We ran r2SCAN+rVV10 on Sn2Sb2Te5 (space group C2/m) and found that its net spin moment is 0.00 μB per atom.

When AgInZrTe4 (space group No. 1) is calculated with r2SCAN+rVV10, the net spin moment is 0.00 μB per atom.

We ran vdW-DF-cx on GeAt2 (space group No. 164) and found that its net spin moment is 0.00 μB per atom.

We ran DFT (r2SCAN) on Au2(O2)F6 (space group No. 2) and found that its net spin moment is 0.00 μB per atom.

We ran DFT (r2SCAN) on NaSrNb3Te3O18 (space group P-3m1) and found that its net spin moment is 0.00 μB per atom.

We ran DFT (r2SCAN) on Ba2Ni3Ir5 (space group No. 26) (remark: the magnetic order is undecided) and found that its net spin moment is 0.11 μB per atom.

We ran DFT (r2SCAN) on Mg3GeO5 (space group C2/m) and found that its net spin moment is 0.00 μB per atom.

We ran r2SCAN+U on AgFe5O8 (space group No. 212) and found that its net spin moment is 0.36 μB per atom.

We ran r2SCAN+rVV10 on alpha-MnSe (space group No. 225) and found that its net spin moment is 0.00 μB per atom.

When Mg3ScAlN4 (space group No. 58) is calculated with DFT (r2SCAN), the net spin moment is 0.00 μB per atom.

When HfNb5C4 (space group No. 12) is calculated with DFT (r2SCAN), the net spin moment is 0.00 μB per atom.

We ran r2SCAN+rVV10 on ZrRuP2 (space group Pbcn) and found that its net spin moment is 0.00 μB per atom.

When Cu2Ta2Se5 (space group No. 166) is calculated with r2SCAN+rVV10, the net spin moment is 0.00 μB per atom.

We ran DFT (r2SCAN) on BaAu2NbS4 (space group P1) (remark: the magnetic order is undecided) and found that its net spin moment is 0.01 μB per atom.

When LaGaO2 (space group No. 129) is calculated with DFT (r2SCAN), the net spin moment is 0.00 μB per atom.

When Ti2RuO5 (space group Pmn21) is calculated with r2SCAN+U, the net spin moment is 0.00 μB per atom.

When A15 Nb3Si (space group Pm-3n) is calculated with DFT (r2SCAN), the net spin moment is 0.00 μB per atom.

We ran r2SCAN+rVV10 on half-Heusler VCoSb and found that its net spin moment is 0.33 μB per atom. In the lab, VCoSb (F-43m) shows a saturation moment per atom of 0.06 μB (C1b, annealed at 850 C, weak itinerant ferromagnet, static magnetization).

When W4Ge3 (space group No. 12) is calculated with DFT (r2SCAN), the net spin moment is 0.00 μB per atom.

We ran r2SCAN+rVV10 on Cs4VS4 (space group No. 137) (remark: the magnetic order is undecided) and found that its net spin moment is 0.11 μB per atom.

We ran r2SCAN+rVV10 on MgBeS2 (space group No. 156) and found that its net spin moment is 0.00 μB per atom.

We ran r2SCAN+rVV10 on NiZrSe5 (space group Pmn21) and found that its net spin moment is 0.00 μB per atom.

We ran r2SCAN+rVV10 on Ge3S5 (space group No. 14) and found that its net spin moment is 0.00 μB per atom.

We ran DFT (r2SCAN) on Mn2Cu (space group No. 69) and found that its net spin moment is 0.00 μB per atom.